First-principles data

Q: What does optB88-vdW on rev-vdW-DF2 geometries give for an ordered monolayer of the silanetriol C18H40O3Si (O-H* + R-Si(OH)3 → O-Si(OH)2R* + H2O, R = octadecyl) on hydroxylated rutile SnO2(110), with 4.7 terminal OH and 4.7 bridging OH per nm² (coverage 3.11 molecules nm⁻², 2 per surface cell) (remark: not checked against measurements; sensitive to the slab's thickness; the silanes aren't cross-linked)?
A: The reaction energy per molecule (from the uncoated surface and the gas, negative if favourable) is -2.58 eV.

Task: estimate the BEEF-vdW on rev-vdW-DF2 geometries result for an ordered monolayer of the phosphonic acid C8H19O3P (R-PO(OH)2 → RPO3H* + ½ H2, R = octyl) on unmodified RuAl (110) surface (coverage 3.99 molecules nm⁻², 1 per surface cell) (remark: not checked against measurements; r2SCAN+rVV10's magnetism here may be an artefact).
Answer: reaction energy per molecule (from the uncoated surface and the gas, negative if favourable) -1.88 eV and work function of the uncoated surface 4.90 eV

Task: estimate the optB88-vdW on rev-vdW-DF2 geometries result for an ordered monolayer of the amine C18H39N (R-NH2 → RNH2*, R = octadecyl) on pristine Rh(111) (coverage 4.6 molecules nm⁻², 2 per surface cell) (remark: not checked against measurements).
Answer: reaction energy per molecule (from the uncoated surface and the gas, negative if favourable) -3.10 eV

Q: What does r2SCAN+rVV10 on rev-vdW-DF2 geometries give for an ordered monolayer of the phosphonic acid C6H6F9O3P (R-PO(OH)2 → RPO3H* + H*, R = 1H,1H,2H,2H-perfluorohexyl, H* on a surface anion) on pristine (101) face of TiO2 in the anatase structure (coverage 3.45 molecules nm⁻², 2 per surface cell) (remark: not checked against measurements)?
A: The reaction energy per molecule (from the uncoated surface and the gas, negative if favourable) is -2.89 eV.

Q: What does optB88-vdW on rev-vdW-DF2 geometries give for an ordered monolayer of the carboxylic acid C12H24O3 (R-COOH → RCOO* + H*, R = 11-hydroxyundecyl, H* on a surface anion) on unmodified GaN (10-10) surface (coverage 3.04 molecules nm⁻², 1 per surface cell) (remark: not checked against measurements)?
A: The reaction energy per molecule (from the uncoated surface and the gas, negative if favourable) is -4.80 eV.

Q: What does optB88-vdW on rev-vdW-DF2 geometries give for an ordered monolayer of the carboxylic acid C5H10O2 (R-COOH → RCOO* + ½ H2, R = butyl) on bare Ta(110) (3.72 molecules per nm², 2 per cell) (remark: not checked against measurements; a carboxylate has bent over, and binds through its carbon too)?
A: The reaction energy per molecule (from the uncoated surface and the gas, negative if favourable) is -3.86 eV.